DFT results

scalar-relativistic MP2 predicts that the isolated neutral Si–S diatomic system (lowest-energy state found, classical scattering from the repulsive branch, as a function of c.m. collision energy) (remark: not checked against measurements; less sure, as one determinant describes the pair poorly) has a momentum-transfer cross section (at 3000 eV) of 0.297 Å².

scalar-relativistic ωB97M-V gives an isolated pair of neutral Te and Hf atoms (lowest electronic state found, classical scattering by the repulsive part of the potential, by centre-of-mass energy) (remark: not checked against measurements) a momentum-transfer cross section (at 100 eV) of 5.75 Å², a momentum-transfer cross section (at 300 eV) of 3.66 Å², a momentum-transfer cross section (at 1000 eV) of 2.07 Å² and a momentum-transfer cross section (at 3000 eV) of 1.16 Å².

scalar-relativistic r2SCAN predicts that the isolated neutral Co–Mo diatomic system (lowest-energy state found, classical scattering from the repulsive branch, as a function of c.m. collision energy) (remark: not checked against measurements) has a momentum-transfer cross section (at 100 eV) of 3.59 Å², a momentum-transfer cross section (at 300 eV) of 2.34 Å², a momentum-transfer cross section (at 1000 eV) of 1.36 Å² and a momentum-transfer cross section (at 3000 eV) of 0.726 Å².

scalar-relativistic LDA gives an isolated pair of neutral Cr and Sb atoms (lowest electronic state found, classical scattering by the repulsive part of the potential, by centre-of-mass energy) (remark: not checked against measurements) a momentum-transfer cross section (at 100 eV) of 4.53 Å², a momentum-transfer cross section (at 300 eV) of 2.79 Å², a momentum-transfer cross section (at 1000 eV) of 1.45 Å² and a momentum-transfer cross section (at 3000 eV) of 0.763 Å².

scalar-relativistic LDA predicts that the isolated neutral Se–In diatomic system (lowest-energy state found, classical scattering from the repulsive branch, as a function of c.m. collision energy) (remark: not checked against measurements) has a momentum-transfer cross section (at 100 eV) of 4.61 Å², a momentum-transfer cross section (at 300 eV) of 2.98 Å², a momentum-transfer cross section (at 1000 eV) of 1.68 Å² and a momentum-transfer cross section (at 3000 eV) of 0.879 Å².

scalar-relativistic CCSD(T) gives the isolated neutral Al–Zn diatomic system (lowest-energy state found, classical scattering from the repulsive branch, as a function of c.m. collision energy) (remark: not checked against measurements) a momentum-transfer cross section (at 100 eV) of 2.94 Å², a momentum-transfer cross section (at 300 eV) of 1.75 Å², a momentum-transfer cross section (at 1000 eV) of 0.863 Å² and a momentum-transfer cross section (at 3000 eV) of 0.398 Å².

scalar-relativistic LDA gives the isolated neutral Tc–Os diatomic system (lowest-energy state found, classical scattering from the repulsive branch, as a function of c.m. collision energy) (remark: not checked against measurements) a momentum-transfer cross section (at 100 eV) of 4.67 Å², a momentum-transfer cross section (at 300 eV) of 3.24 Å², a momentum-transfer cross section (at 1000 eV) of 1.95 Å² and a momentum-transfer cross section (at 3000 eV) of 1.10 Å².

scalar-relativistic ωB97M-V gives an isolated pair of neutral H and Sn atoms (lowest electronic state found, classical scattering by the repulsive part of the potential, by centre-of-mass energy) (remark: not checked against measurements) a momentum-transfer cross section (at 100 eV) of 1.14 Å², a momentum-transfer cross section (at 300 eV) of 0.539 Å², a momentum-transfer cross section (at 1000 eV) of 0.200 Å² and a momentum-transfer cross section (at 3000 eV) of 0.0640 Å².

scalar-relativistic LDA predicts that an isolated pair of neutral Sb and Au atoms (lowest electronic state found, classical scattering by the repulsive part of the potential, by centre-of-mass energy) (remark: not checked against measurements) has a momentum-transfer cross section (at 100 eV) of 5.70 Å², a momentum-transfer cross section (at 300 eV) of 3.82 Å², a momentum-transfer cross section (at 1000 eV) of 2.21 Å² and a momentum-transfer cross section (at 3000 eV) of 1.25 Å².

scalar-relativistic CCSD(T) gives the isolated neutral Cu–Rh diatomic system (lowest-energy state found, classical scattering from the repulsive branch, as a function of c.m. collision energy) (remark: not checked against measurements) a momentum-transfer cross section (at 100 eV) of 3.96 Å², a momentum-transfer cross section (at 300 eV) of 2.52 Å² and a momentum-transfer cross section (at 1000 eV) of 1.41 Å².

scalar-relativistic CCSD(T) gives the isolated neutral Br–Re diatomic system (lowest-energy state found, classical scattering from the repulsive branch, as a function of c.m. collision energy) (remark: not checked against measurements) a momentum-transfer cross section (at 100 eV) of 4.92 Å², a momentum-transfer cross section (at 300 eV) of 3.18 Å², a momentum-transfer cross section (at 1000 eV) of 1.78 Å² and a momentum-transfer cross section (at 3000 eV) of 0.989 Å².

scalar-relativistic LDA predicts that the isolated neutral La–Hg diatomic system (lowest-energy state found, classical scattering from the repulsive branch, as a function of c.m. collision energy) (remark: not checked against measurements) has a momentum-transfer cross section (at 100 eV) of 5.91 Å², a momentum-transfer cross section (at 300 eV) of 3.88 Å², a momentum-transfer cross section (at 1000 eV) of 2.30 Å² and a momentum-transfer cross section (at 3000 eV) of 1.30 Å².